DFT results

Crystal	Symmetry	System	Theory	Remark	net magnetic moment μ [μB per atom]
Cr2TiW2N5	P-6m2	P-6m2 order with 10% unlike pairs	r2SCAN meta-GGA	-	0.25
C32H22CuN8O4S4	P1	-	PBEsol+D3(BJ)	-	0.01
Mn2MoS2Se4	P3m1	-	r2SCAN meta-GGA	-	0.67
YFe2CoC	P4/mmm	-	HLE17	-	1.18
La2Mn2Al2C	C2/m	spins ferromagnetic	r2SCAN meta-GGA	-	0.54
NiAs-type CrS	P63/mmc	on the lattice of NbS	r²SCAN+rVV10	-	1.93
Fe2Pd8Ru	C2/m	-	DFT (PBEsol)	-	0.82
CoPd4Ni2Cu	P4mm	+1% biaxial strain in the (001) plane	r2SCAN meta-GGA	doubtful: the k-mesh, or the interpolation on it, may be too coarse	0.61
Ta2TiWCo8	P-4m2	at 2 GPa	DFT (PBEsol)	-	0.17
HfVSn2S8	P3m1	-	DFT-LDA	doubtful: the smearing may have much effect on the result	0.09
Fe3CoPdMn	P3m1	-	HISS	-	2.46
AgLiMnAsTe4	I-4	-	AM05	-	0.51